First-principles data

Compound; Case; Method; Remark; Result
decomposition of surface-bound C₂H₅ to surface-bound C₂H₄ and hydrogen adatom on Mo(111); -; RPBE//rev-vdW-DF2; -; E_TS − E_IS, with the adsorbed reactant as initial state 0.44 eV
the reaction CHNH* → CNH* + H* on Ir(111); -; RPBE//rev-vdW-DF2; -; E_TS − E_IS, with the adsorbed reactant as initial state 0.99 eV
reaction SiH3N(CH3)2* → SiH2N(CH3)2* + H* on Si-terminated ZrSi2(021) (axes c < a < b); -; rev-vdW-DF2; "this method missed its lab check; DFT didn't follow the whole path"; "E_TS − E_IS, with the adsorbed reactant as initial state 0.31 eV; E_TS relative to the gas-phase reactant -0.86 eV"
decomposition of surface-bound CH₂ to surface-bound CH and hydrogen adatom on Cu(111); -; RPBE//rev-vdW-DF2; -; E_TS − E_IS, with the adsorbed reactant as initial state 1.01 eV
loss of one Br atom from adsorbed MoBr₄ to the surface, forming MoBr₃* and Br*, on Si-terminated MoSi₂(112) in the tetragonal phase; -; r2SCAN+rVV10//rev-vdW-DF2; "the same calculation in rev-vdW-DF2 missed its lab check; it probably has a faster way to split"; "E_TS − E_IS, with the adsorbed reactant as initial state 0.04 eV; E_TS relative to the gas-phase reactant -2.98 eV"
the reaction COH* → CO* + H* on Ru/Si-terminated CsCl-type RuSi(110); -; optB88-vdW//rev-vdW-DF2; the same calculation in rev-vdW-DF2 missed its lab check; E_TS − E_IS, with the adsorbed reactant as initial state 0.74 eV
the reaction CH3OH* → CH3O* + H* on Al/Ir-terminated IrAl(110); -; optB88-vdW//rev-vdW-DF2; the same calculation in rev-vdW-DF2 missed its lab check; "E_TS − E_IS, with the adsorbed reactant as initial state 0.46 eV; E_TS relative to the gas-phase reactant -0.37 eV"
dissociation of adsorbed AlH(N(CH₃)₃) into adsorbed AlH and adsorbed N(CH₃)₃ on Pt(111); -; optB88-vdW//rev-vdW-DF2; "the same calculation in rev-vdW-DF2 missed its lab check; a pose with a barely broken bond is lower"; E_TS − E_IS, with the adsorbed reactant as initial state 0.68 eV
decomposition of surface-bound CH₂CHCCH₂ to surface-bound CH₂CCHCH and hydrogen adatom on Ru(101̄5); -; optB88-vdW//rev-vdW-DF2; the same calculation in rev-vdW-DF2 missed its lab check; E_TS − E_IS, with the adsorbed reactant as initial state 0.39 eV
MoO₂(NH₃)Br* decomposition to MoO₂(NH₃)* + Br* over Mo/N-terminated β-Mo₂N(001); -; r2SCAN+rVV10//rev-vdW-DF2; "the same calculation in rev-vdW-DF2 missed its lab check; the barrier may be too low, as DFT didn't follow the whole path"; E_TS − E_IS, with the adsorbed reactant as initial state 0.35 eV
decomposition of surface-bound BCl₃ to surface-bound BCl₂ and chlorine adatom on Rh(111); -; rev-vdW-DF2; this method missed its lab check; "E_TS − E_IS, with the adsorbed reactant as initial state 0.06 eV; E_TS relative to the gas-phase reactant -1.34 eV"
elementary step cyclo[CH₂CH₂CHCHCH₂CHCHCH]* ⟶ cyclo[CH₂CHCHCHCH₂CHCHCH]* + H* on the Al-terminated (001) facet of θ-phase CuAl₂; -; optB88-vdW//rev-vdW-DF2; the same calculation in rev-vdW-DF2 missed its lab check; E_TS − E_IS, with the adsorbed reactant as initial state 1.17 eV
dissociation of adsorbed SiHCH₃ into SiCH₃* and H* on Si-terminated Mo₃Si(110); -; RPBE//rev-vdW-DF2; the top lies below the separated reactants or products; E_TS − E_IS, with the adsorbed reactant as initial state 0.19 eV
Al–amidinate bond cleavage on Al/Co-terminated CoAl(110) (Al(iPr-amd)(C₂H₅)₂* → Al(C₂H₅)₂* + iPr-amd*); iPr-amd: N,N'-diisopropylacetamidinate; RPBE//rev-vdW-DF2; "the reactant is unbound in this method, so this means little; the top lies below the separated reactants or products"; E_TS − E_IS, with the adsorbed reactant as initial state -0.04 eV
dissociation of adsorbed Al(C₂H₅)I₂ into Al(C₂H₅)I* and I* on Al-terminated Al₃Ta(110); -; RPBE//rev-vdW-DF2; -; "E_TS − E_IS, with the adsorbed reactant as initial state 0.21 eV; E_TS relative to the gas-phase reactant -0.91 eV"
decomposition of surface-bound CH₃N(C)CH₂CH(CH₂)O to surface-bound CH₃N(C)CH₂CHCH₂ and oxygen adatom on Ni(111); -; RPBE//rev-vdW-DF2; -; E_TS − E_IS, with the adsorbed reactant as initial state 0.46 eV
elementary step SiClCH₃* → SiCH₃* + Cl* on the Si-terminated (011) surface of MnP-type RhSi (axes b < a < c); -; r2SCAN+rVV10//rev-vdW-DF2; the same calculation in rev-vdW-DF2 missed its lab check; E_TS − E_IS, with the adsorbed reactant as initial state 0.25 eV
decomposition of surface-bound Al(CH₃)Br to surface-bound Al(CH₃) and bromine adatom on W(110); -; optB88-vdW//rev-vdW-DF2; "the same calculation in rev-vdW-DF2 missed its lab check; a bond is so stretched that an adsorbate may be little more than its pieces"; E_TS − E_IS, with the adsorbed reactant as initial state 0.01 eV
the reaction Ni(acac)2* → Ni(CH3C(O)CC(CH3)O)(acac)* + H* on Al/Ni-terminated NiAl(110) precovered with 1.2 acac per nm²; 1.64 nm² cell, acac: acetylacetonate; RPBE//rev-vdW-DF2; the reactant is unbound in this method, so this means little; E_TS − E_IS, with the adsorbed reactant as initial state 1.71 eV
Co(CH₂CHCH₂)(CO)₂* fragmentation step giving Co(CO)₂* + CH₂CHCH₂* on a CoSi(100) slab with an Co/Si mixed termination; -; r2SCAN+rVV10//rev-vdW-DF2; "the same calculation in rev-vdW-DF2 missed its lab check; the slab's lower magnetic state isn't used"; E_TS − E_IS, with the adsorbed reactant as initial state 0.74 eV
loss of one Cl atom from adsorbed SiHCl₃ to the surface, forming SiHCl₂* and Cl*, on Si-terminated WSi₂(112) in the tetragonal phase; -; RPBE//rev-vdW-DF2; the reactant is unbound in this method, so this means little; E_TS − E_IS, with the adsorbed reactant as initial state 0.67 eV
dissociation of adsorbed AlClF into AlCl* and F* on Al-terminated Al₃Ti(110); -; rev-vdW-DF2; this method missed its lab check; E_TS − E_IS, with the adsorbed reactant as initial state 0.57 eV
reaction CH* → C* + H* on Ni-terminated δ-Ni2Si(100) (axes b < a < c); -; RPBE//rev-vdW-DF2; -; E_TS − E_IS, with the adsorbed reactant as initial state 1.18 eV
dissociation of adsorbed BBB into adsorbed B2 and B on the Al/Sc-terminated Al₃Sc(111) surface; -; optB88-vdW//rev-vdW-DF2; "the same calculation in rev-vdW-DF2 missed its lab check; the surface itself rearranges"; E_TS − E_IS, with the adsorbed reactant as initial state 0.90 eV